Simulation summary

4H-carborundum (P6₃mc), complex of substitutional F on the C site and substitutional vanadium on the Si site, 4H polytype, charge -1, spin 3/2, on the hexagonal site of Si and the quasi-cubic site of C, about Cs symmetry, nucleus: Si with 3 C at 1.86 to 1.93 Å, 2.77 Å from the atom with the most spin, mean of 2 alike / HSE06 / atomic spin population (Voronoi partitioning): 0.137 electrons / s contribution to the site's PAW-sphere spin magnetisation: 0.014 electrons / l = 1 component of the spin population in the atom's PAW sphere: 0.048 electrons / d-orbital spin population in the atom's PAW sphere: 0.006 electrons
Al2Sc (Fd-3m), free-standing 0.65 nm thick (111) film, 5 atomic layers, both faces Al-terminated and cut 1.64 Å above the next Sc layer, 300 K, current along [10-1] / RPBE on rescaled r2SCAN geometries (remark: not checked against measurements; very sensitive to the Fermi level) / G_ball/W: 3.77 G₀/nm / ballistic electrical conductance divided by cross-section area: 0.441 ×10¹⁵ S/m² / ballistic G/A as a fraction of the bulk value: 0.828 / electrical conductivity normalized to the bulk value for the same constant relaxation time: 0.705
acetic acid adsorbed on InP(100)-(2×2), ending in P dimers with one H each, coverage 0.72 per nm², intact / ωB97M-V//r2SCAN+rVV10 (remark: not checked against measurements) / E_ads (negative for stable adsorption): -0.76 eV
product complex of the gas-phase ligand exchange Hf(N(CH3)2)3Cp + Al(CH3)3 → Hf(N(CH3)2)2(CH3)Cp + Al(N(CH3)2)(CH3)2, singlet / r2SCAN-D4//ωB97X-D3(BJ) (remark: not checked against measurements) / ΔH(298 K) relative to separated reactants: -121.7 kJ mol⁻¹
gallium monoarsenide, substitutional W on the Ga site, charge +1, spin 1, about Td symmetry, nucleus: As with 4 Ga at 2.45 to 2.46 Å, 4.72 Å from the atom with the most spin, mean of 12 alike / HSE06 / ⁷⁵As NQCC: -4.29 MHz / nuclear quadrupole coupling asymmetry η: 0.73 / atomic spin population (Voronoi partitioning): 0.004 electrons / l = 1 component of the spin population in the atom's PAW sphere: 0.002 electrons
RhSi (Pnma), S migration by the interstitial mechanism, on the way S takes a site of Si and pushes that atom out, in the slowest direction, along [100] / r2SCAN + harmonic transition-state theory (remark: not checked against measurements; most of the impurity would be trapped at vacancies, so a measured diffusivity would be lower) / base-10 logarithm of the diffusivity D (m²/s) at 100 °C: -25.7 / base-10 logarithm of the diffusivity D (m²/s) at 400 °C: -16.8 / base-10 logarithm of the diffusivity D (m²/s) at 800 °C: -12.7 / apparent activation energy of the diffusion coefficient at 400 °C: 1.47 eV / log₁₀[D₀/(m² s⁻¹)] at 400 °C: -5.7
Si–Ge bond cleavage in Si(OH)F₂-GeH₃ (a cluster model of SiGe) by F⁻ in aqueous solution, 3 further explicit waters, etchant at 1 mol/L, associative path / DLPNO-CCSD(T)/CBS//B3LYP-D4 plus ωB97M-V/SMD solvation (remark: this method missed its lab check; in ωB97M-V/SMD it lies below a neighboring minimum, so is no barrier from that side) / free energy of the Si–F bond-forming transition state TS1 relative to the isolated reactants at 25 °C: 19.6 kJ mol⁻¹ / Gibbs energy ΔG of transition state 3 (hydrogen transfer step) with respect to infinitely separated reactants at 25 °C: 25.5 kJ mol⁻¹ / ΔG‡ of TS4 (H transfer) measured from the separated reactants at 25 °C: 36.3 kJ mol⁻¹
H diffusion along the Al(111)/Ti-terminated TiN(111) coincidence interface, matched at 13:12 surface cells, rotated by 16.1°, TiN strained by -1.7% and -1.7% / r2SCAN (remark: this method missed its lab check; an idealized interface) / substitutional hydrogen energy relative to the most stable hydrogen state there: 0.57 eV / energy of H in the interstitial position above its ground-state configuration there: 0.00 eV
wurtzite AlN (P63mc), C on N's site, charge +5, C relaxed off the site, like an interstitial beside a vacancy / PBEsol / d(C–Al) for the 3rd–4th closest Al atoms among the neighbours of C and of its original site: 3.03 angstrom / stretching constant k(C–Al) for the 3rd–4th nearest Al among atoms neighboring C or its starting site: -0.4 eV/Å² / distance r(C–Al) to the 5th nearest Al (counting atoms neighbouring C or its site before relaxation): 4.26 angstrom / stretching constant k(C–Al) for the 5th nearest Al among atoms neighboring C or its starting site: 0.2 eV/Å²
bare W(110) surface, O atom (bonded to C; one of 3 alike) of intact adsorbed W(CO)6, coverage 0.88 per nm² / r2SCAN on r2SCAN+rVV10 geometries (remark: partly dissociated, with a bond stretched by over 18%; at best metastable, as a reacted form is lower; a charge-transfer final state, so the main line may lie higher) / Bader charge of O with the core hole (hole charge included): -0.71 e / core-hole-induced increase in the adsorbate's Bader electron count (overestimates CT): 0.86
Co interstitial in a-Ta₂O₅, mean over cells' lowest sites / DD-PBE0 on r2SCAN geometries (remark: not checked against measurements; a learned potential made the glass; charge or spin leaves the guest in some cells; an electronic state is unsure) / donor level (0/+) above Ev: 4.71 eV
hydroxylated α-cristobalite SiO₂(101) with 4.9 single silanols per nm², etch step (*NH)(*O)2SiF + H2O(g) → (*O)2SiF(OH)···*NH2 (H2O adding across the Si-N back bond; NH in place of one of the site's O neighbours), 1.63 nm² cell / transition-state theory on rev-vdW-DF2//r2SCAN+rVV10 (remark: r2SCAN+rVV10 missed its lab check on barriers) / log10 r (r in s⁻¹ per free site) from the gas phase at 1 Torr, 25 °C: -12.0 / log10 r (r in s⁻¹ per free site) from the gas phase at 1 Torr, 250 °C: -6.1 / log10 r (r in s⁻¹ per free site) from the gas phase at 1 Torr, 600 °C: -2.9 / log10 of the rate constant (s⁻¹) from the adsorbed state at 25 °C: -11.0 / log10 of the rate constant (s⁻¹) from the adsorbed state at 250 °C: -1.2 / log10 of the rate constant (s⁻¹) from the adsorbed state at 600 °C: 4.0
gaseous GeCl(OEt), name: chloro(ethoxo)germanium / binary-encounter-Bethe (BEB) theory on Hartree-Fock orbitals with an ωB97M-V threshold (remark: this method missed its lab check) / maximum total electron-impact ionization cross section: 12.9 Å²
free-standing brookite TiO₂ nanosheet with (111) faces and 4 cation layers, indexed on a 9.2 × 5.4 × 5.1 Å cell, with 4 H2O taken up on each face per 74 Å² cell / r2SCAN+rVV10 (remark: not checked against measurements) / avg. bond length of surface O (CN = 2): 1.84 angstrom / average Bader charge of 2-fold coordinated surface O: -1.10 e / avg. bond length of surface O (CN = 3): 1.96 angstrom / average Bader charge of 3-fold coordinated surface O: -1.18 e / average bond length d_avg between surface OH and its 1 coordinating cation: 1.93 angstrom / average Bader charge of surface OH bonded to 1 cation: -0.61 e
amorphous In-Ga oxide (In:Ga = 2:1), In atom (bonded to 6 O; 2.61 Å from the defect) at interstitial H (charge -1; as a hydroxyl; nearest metals In at 2.6 Å, In at 2.6 Å, In at 2.6 Å, Ga at 2.8 Å and In at 2.9 Å) / LAK on r2SCAN geometries (remark: such values missed their lab check, which had only other elements; a learned potential made the glass; it may ionize in a larger cell; metals trap two of the electrons, and in HSE06 such forms are almost never as stable as charge +1; the sign means little, as η is near 1) / ¹¹⁵In quadrupolar coupling constant C_Q: -177 MHz
amorphous Ga2O3, O atom (bonded to 3 Ga; 3.23 Å from the defect) (the lower in coupling of 2 such) at interstitial H (charge -1; as a hydroxyl; nearest metals Ga at 2.4 Å, Ga at 2.6 Å, Ga at 2.6 Å, Ga at 2.7 Å and Ga at 2.8 Å) / r2SCAN (remark: such values missed their lab check; a learned potential made the glass; metals trap two of the electrons; includes a lasting rearrangement of the glass) / C_Q (e²qQ/h) of ¹⁷O: 5.98 MHz / asymmetry parameter of the nuclear quadrupole interaction: 0.48
indium zinc oxide (amorphous, 1 In per 5 Zn), Zn atom (bonded to 3 O; 3.72 Å from the defect) at an O vacancy (charge 0; the missing O was bonded to 4 Zn; nearest metals Zn at 1.6 Å, Zn at 1.7 Å, Zn at 1.8 Å, Zn at 2.0 Å and Zn at 3.4 Å) / LAK on r2SCAN geometries (remark: such values missed their lab check; a learned potential made the glass) / electric quadrupole interaction constant C_Q(⁶⁷Zn): 52.1 MHz
a-InGaZnO (In:Ga:Zn = 3:1:1), O atom (bonded to 3 In and 1 Ga; 3.77 Å from the defect) at interstitial H (charge -1; as a hydroxyl; nearest metals Ga at 2.4 Å, In at 2.5 Å, In at 2.6 Å, Ga at 2.9 Å and In at 3.1 Å) / r2SCAN (remark: not checked against measurements; a learned potential made the glass; it may ionize in a larger cell; metals trap two of the electrons, and in HSE06 such forms are almost never as stable as charge +1; includes a lasting rearrangement of the glass; without the cell's charged background, about 0.2 eV higher per unit of positive charge; with the core hole its sign may differ) / O 1s BE shift (initial state only) vs. mean O BE of the defect-free film: 0.21 eV / initial-state oxygen 1s core-electron binding energy minus that of the same atom without the defect: -0.04 eV
orthorhombic platinum monosilicide (Pnma), free-standing 1.17 nm diameter [100] nanowire, 40 atoms per repeat, as Pt20Si20 / PBEsol + non-self-consistent spin-orbit coupling on rescaled r2SCAN geometries (remark: partly reconstructed from the ideal cut) / density of states at the Fermi level: 0.420 states/(eV atom)
bare MgO(100), C atom (bonded to O and Co; one of 2 alike) of intact adsorbed CoCp(CO)2, coverage 0.71 per nm² / r2SCAN ΔSCF on r2SCAN+rVV10 geometries (remark: its lab check passed, but had no case like this; less sure, as electrons probably drifted into a level that the hole pulls down) / C 1s binding energy (referenced to the vacuum level of the adsorbate-free surface, calibrated to one measured line): 292.50 eV
Ir(acac)(CO)₂ on Ir(100), acac: acetylacetonate / optB88-vdW//rev-vdW-DF2 (remark: the same calculation in rev-vdW-DF2 missed its lab check on binding energies) / harmonic free energy of adsorption at 10 Pa and 200 °C: -1.91 eV / harmonic free energy of adsorption at 10 Pa and 300 °C: -1.60 eV / harmonic free energy of adsorption at 10 Pa and 400 °C: -1.30 eV
the aqueous cleavage of the Si-O bond of Si(OH)3-OGe(OH)3 (a cluster model of SiGe's oxide) by HF with HCl, 3 further explicit waters, etchant at 1 mol/L, its parts already together, associative path / LC-ωPBE-D3(BJ)/SMD//B3LYP-D4 (remark: this method missed its lab check) / activation free energy at 25 °C (largest rise from the reactants or any earlier minimum): 59.6 kJ mol⁻¹ / log₁₀(k_TST/s⁻¹) per bond (25 °C, [preassociated etchant] = 1 M): 2.4
reactant complex of the gas-phase ligand exchange Ti(CH3)2Cp2 + Zn(C2H5)2 → Ti(C2H5)(CH3)Cp2 + Zn(C2H5)(CH3), singlet / r2SCAN-D4//ωB97X-D3(BJ) (remark: not checked against measurements) / ΔH(298 K) relative to separated reactants: -22.0 kJ mol⁻¹
boron in-diffusion at Mo(111), 1.9 B atoms/nm², from its most stable site on the surface to that up to 2.15 Å deep / BEEF-vdW + harmonic transition-state theory on rescaled rev-vdW-DF2 geometries and vibrations (remark: not checked against measurements; a whole plane shifted sideways, so it may depend on the slab's size) / log₁₀ k (T = 200 °C, k in s⁻¹): -12.7 / log₁₀ k (T = 300 °C, k in s⁻¹): -8.4 / log₁₀ k (T = 400 °C, k in s⁻¹): -5.4